Hf2RhIn8 [P4/mmm] was studied in DFT-r2SCAN, where its average volume per atom equals 21.8 Å^3/atom.

Within r2SCAN+D4, Si5N2Te2Cl10 [P1] is found to have a ρ of 2.30 g/cm3 and a decomposition energy (negative if stable) of 86 meV/atom.

Within DFT-PBE, LiRh [Pm-3m] is found to have an E_f of 0.05 eV per atom.

(C2NCl3)2(Cl2) [C2/m] was studied in r2SCAN+D4, where its calculated direct gap Eg^dir equals 3.63 eV.